HSE06@PBE run on CdHgMg2Se4 in Pmm2, +4.5% shear strain between [010] and [100] finished: computed direct band gap = 1.687 eV